A sheet of Ga6Te2Se3S was studied in LDA (remark: doubtful: it includes the strain energy of another functional's geometry), where its ΔE_mix vs. isostructural 2D Ga₃TeSe₂ and 2D Ga₃TeS₂ equals 0.994 meV atom⁻¹.